First-principles data

Within r2SCAN+rVV10, tetragonal In<sub>8</sub>Rb in I4/mmm, #139 is found to have a degree of current spin polarization (negative when minority-spin dominated) of 0.0 %, an rms electron velocity at the Fermi level of 7.21 10⁵ m/s, a minimum plasma frequency over all directions of 4.15 eV, a resistivity scaling figure of merit ρ<sub>0</sub> × λ of 15.5 10⁻¹⁶ Ω m², a resistivity–mean free path product along the most favorable axis of 14.1 10⁻¹⁶ Ω m² and a ρλ along the worst axis of 19.2 10⁻¹⁶ Ω m². Within DFT-r2SCAN, tetragonal Ta<sub>5</sub>Se<sub>2</sub> in I4/mmm, #139 is found to have a degree of current spin polarization (negative when minority-spin dominated) of 0.0 %, a minimum plasma frequency over all directions of 2.25 eV, a largest principal plasma frequency of 4.30 eV, a resistivity scaling figure of merit ρ<sub>0</sub> × λ of 15.8 10⁻¹⁶ Ω m², a resistivity–mean free path product along the most favorable axis of 12.0 10⁻¹⁶ Ω m² and a ρλ along the worst axis of 45.3 10⁻¹⁶ Ω m². Within r2SCAN+rVV10, TiAuCd6 in P4/nmm is found to have a degree of current spin polarization (negative when minority-spin dominated) of 0.0 %, an rms electron velocity at the Fermi level of 9.00 10⁵ m/s, a minimum plasma frequency over all directions of 4.57 eV, a resistivity scaling figure of merit ρ<sub>0</sub> × λ of 12.9 10⁻¹⁶ Ω m², a resistivity–mean free path product along the most favorable axis of 11.1 10⁻¹⁶ Ω m² and a ρλ along the worst axis of 18.8 10⁻¹⁶ Ω m². Within DFT-PBE, rhombohedral Au<sub>3</sub>Pd<sub>5</sub>Th<sub>6</sub> in R3, #146 is found to have a degree of current spin polarization (negative when minority-spin dominated) of 0.0 %. tetragonal Zr<sub>2</sub>SiPS<sub>2</sub> in P-4m2, #115 was studied in r2SCAN+rVV10, where its degree of current spin polarization (negative when minority-spin dominated) equals 0.0 %, its rms electron velocity at the Fermi level equals 6.07 10⁵ m/s, its minimum plasma frequency over all directions equals 1.78 eV, its resistivity scaling figure of merit ρ<sub>0</sub> × λ equals 19.3 10⁻¹⁶ Ω m², its resistivity–mean free path product along the most favorable axis equals 14.5 10⁻¹⁶ Ω m² and its ρλ along the worst axis equals 57.6 10⁻¹⁶ Ω m². hexagonal NiLi<sub>2</sub>C in P6/mmm, #191 was studied in r2SCAN+rVV10, where its degree of current spin polarization (negative when minority-spin dominated) equals 0.0 %, its rms electron velocity at the Fermi level equals 7.22 10⁵ m/s, its minimum plasma frequency over all directions equals 2.45 eV, its resistivity scaling figure of merit ρ<sub>0</sub> × λ equals 12.0 10⁻¹⁶ Ω m², its resistivity–mean free path product along the most favorable axis equals 4.6 10⁻¹⁶ Ω m² and its ρλ along the worst axis equals 58.1 10⁻¹⁶ Ω m². Within DFT-r2SCAN, orthorhombic ordered VGa<sub>0.75</sub>Al<sub>2.25</sub> in Pmm2, #25 is found to have a degree of current spin polarization (negative when minority-spin dominated) of 0.0 %, a minimum plasma frequency over all directions of 0.96 eV, a largest principal plasma frequency of 1.41 eV, a resistivity scaling figure of merit ρ<sub>0</sub> × λ of 81.8 10⁻¹⁶ Ω m², a resistivity–mean free path product along the most favorable axis of 49.1 10⁻¹⁶ Ω m² and a ρλ along the worst axis of 126.2 10⁻¹⁶ Ω m². Within DFT-r2SCAN, cubic WSrO<sub>3</sub> in Pm-3m, #221 is found to have a degree of current spin polarization (negative when minority-spin dominated) of 0.0 %, a minimum plasma frequency over all directions of 3.68 eV, a largest principal plasma frequency of 3.68 eV, a resistivity scaling figure of merit ρ<sub>0</sub> × λ of 19.6 10⁻¹⁶ Ω m², a resistivity–mean free path product along the most favorable axis of 19.6 10⁻¹⁶ Ω m² and a ρλ along the worst axis of 19.6 10⁻¹⁶ Ω m². Within DFT-r2SCAN, cubic BePd in P2<sub>1</sub>3, #198 is found to have a degree of current spin polarization (negative when minority-spin dominated) of 0.0 %, a minimum plasma frequency over all directions of 4.65 eV, a largest principal plasma frequency of 4.65 eV, a resistivity scaling figure of merit ρ<sub>0</sub> × λ of 13.3 10⁻¹⁶ Ω m², a resistivity–mean free path product along the most favorable axis of 13.3 10⁻¹⁶ Ω m² and a ρλ along the worst axis of 13.3 10⁻¹⁶ Ω m². hexagonal La<sub>3</sub>Ca<sub>2</sub>Ge<sub>3</sub> in P6<sub>3</sub>/mcm, #193 was studied in DFT-r2SCAN, where its degree of current spin polarization (negative when minority-spin dominated) equals 36 %, its minimum plasma frequency over all directions equals 1.16 eV, its largest principal plasma frequency equals 1.35 eV, its resistivity scaling figure of merit ρ<sub>0</sub> × λ equals 120.3 10⁻¹⁶ Ω m², its resistivity–mean free path product along the most favorable axis equals 117.8 10⁻¹⁶ Ω m² and its ρλ along the worst axis equals 121.6 10⁻¹⁶ Ω m². Within DFT-r2SCAN, Sr3Pd2Bi2S in R-3m is found to have a degree of current spin polarization (negative when minority-spin dominated) of 0.0 %, a minimum plasma frequency over all directions of 0.47 eV, a largest principal plasma frequency of 4.60 eV, a resistivity scaling figure of merit ρ<sub>0</sub> × λ of 26.0 10⁻¹⁶ Ω m², a resistivity–mean free path product along the most favorable axis of 17.8 10⁻¹⁶ Ω m² and a ρλ along the worst axis of 321.7 10⁻¹⁶ Ω m². rhombohedral Pd<sub>6</sub>K<sub>3</sub>B<sub>2</sub> in R-3m, #166 was studied in DFT-r2SCAN, where its degree of current spin polarization (negative when minority-spin dominated) equals 0.0 %, its minimum plasma frequency over all directions equals 2.33 eV, its largest principal plasma frequency equals 3.55 eV, its resistivity scaling figure of merit ρ<sub>0</sub> × λ equals 31.9 10⁻¹⁶ Ω m², its resistivity–mean free path product along the most favorable axis equals 26.8 10⁻¹⁶ Ω m² and its ρλ along the worst axis equals 51.7 10⁻¹⁶ Ω m². Within DFT-r2SCAN, orthorhombic Cu<sub>4</sub>CsP<sub>2</sub> in Cmmm, #65 is found to have a degree of current spin polarization (negative when minority-spin dominated) of 0.0 %. Within DFT-PBE, hexagonal AuSrSb in P-6m2, #187 is found to have a degree of current spin polarization (negative when minority-spin dominated) of 0.0 %. cubic Re<sub>2</sub>NaO<sub>6</sub> in Fm-3m, #225 was studied in DFT-r2SCAN, where its degree of current spin polarization (negative when minority-spin dominated) equals 0.0 %, its minimum plasma frequency over all directions equals 5.89 eV, its largest principal plasma frequency equals 5.89 eV, its resistivity scaling figure of merit ρ<sub>0</sub> × λ equals 11.5 10⁻¹⁶ Ω m², its resistivity–mean free path product along the most favorable axis equals 11.5 10⁻¹⁶ Ω m² and its ρλ along the worst axis equals 11.5 10⁻¹⁶ Ω m². tetragonal RhLaNaH<sub>6</sub> in P4<sub>2</sub>/mmc, #131 was studied in r2SCAN+rVV10, where its degree of current spin polarization (negative when minority-spin dominated) equals 0.0 %, its rms electron velocity at the Fermi level equals 6.48 10⁵ m/s, its minimum plasma frequency over all directions equals 0.86 eV, its resistivity scaling figure of merit ρ<sub>0</sub> × λ equals 94.8 10⁻¹⁶ Ω m², its resistivity–mean free path product along the most favorable axis equals 42.0 10⁻¹⁶ Ω m² and its ρλ along the worst axis equals 254.4 10⁻¹⁶ Ω m². Within r2SCAN+rVV10, tetragonal Pd<sub>2</sub>Th in I4/mmm, #139 is found to have a degree of current spin polarization (negative when minority-spin dominated) of 0.0 %, an rms electron velocity at the Fermi level of 6.85 10⁵ m/s, a minimum plasma frequency over all directions of 3.25 eV, a resistivity scaling figure of merit ρ<sub>0</sub> × λ of 15.9 10⁻¹⁶ Ω m², a resistivity–mean free path product along the most favorable axis of 12.8 10⁻¹⁶ Ω m² and a ρλ along the worst axis of 30.8 10⁻¹⁶ Ω m². Within DFT-PBE, tetragonal Ni<sub>4</sub>ScAs<sub>2</sub> in P4<sub>2</sub>/mnm, #136 is found to have a degree of current spin polarization (negative when minority-spin dominated) of 0.0 % and a maximum-to-median ratio of the three principal plasma frequencies of 1.6. Pd2Be11 in R3m was studied in DFT-r2SCAN, where its degree of current spin polarization (negative when minority-spin dominated) equals 0.0 %, its minimum plasma frequency over all directions equals 3.07 eV, its largest principal plasma frequency equals 3.27 eV, its resistivity scaling figure of merit ρ<sub>0</sub> × λ equals 31.2 10⁻¹⁶ Ω m², its resistivity–mean free path product along the most favorable axis equals 29.0 10⁻¹⁶ Ω m² and its ρλ along the worst axis equals 32.4 10⁻¹⁶ Ω m². Within r2SCAN+rVV10, InNb6Te8 in P-3 is found to have a degree of current spin polarization (negative when minority-spin dominated) of 0.0 %, an rms electron velocity at the Fermi level of 3.17 10⁵ m/s, a minimum plasma frequency over all directions of 0.50 eV, a resistivity scaling figure of merit ρ<sub>0</sub> × λ of 42.2 10⁻¹⁶ Ω m², a resistivity–mean free path product along the most favorable axis of 15.0 10⁻¹⁶ Ω m² and a ρλ along the worst axis of 460.8 10⁻¹⁶ Ω m². Within a sum over the Fermi surface (r2SCAN on LDA's structure, without spin-orbit coupling), monoclinic ReWTe<sub>2</sub> in Pm, #6 is found to have a degree of current spin polarization (negative when minority-spin dominated) of 0.0 %. Within DFT-r2SCAN, tetragonal Y<sub>2</sub>PbO<sub>2</sub> in I4/mmm, #139 is found to have a degree of current spin polarization (negative when minority-spin dominated) of 0.0 %. Within DFT-r2SCAN, cubic Zn<sub>2</sub>Mo<sub>3</sub>C in P4<sub>1</sub>32, #213 is found to have a degree of current spin polarization (negative when minority-spin dominated) of 0.0 %, a minimum plasma frequency over all directions of 1.20 eV, a largest principal plasma frequency of 1.20 eV, a resistivity scaling figure of merit ρ<sub>0</sub> × λ of 73.6 10⁻¹⁶ Ω m², a resistivity–mean free path product along the most favorable axis of 73.6 10⁻¹⁶ Ω m² and a ρλ along the worst axis of 73.6 10⁻¹⁶ Ω m². Within DFT-r2SCAN, Cs2Au2Cl5 in Cmmm is found to have a degree of current spin polarization (negative when minority-spin dominated) of 0.0 %, a minimum plasma frequency over all directions of 0.16 eV, a maximum plasma frequency (r2SCAN) of 3.52 eV, a resistivity scaling figure of merit ρ<sub>0</sub> × λ of 112.1 10⁻¹⁶ Ω m², a resistivity–mean free path product along the most favorable axis of 38.9 10⁻¹⁶ Ω m² and an rms electron velocity at the Fermi level of 9.81 10⁵ m/s.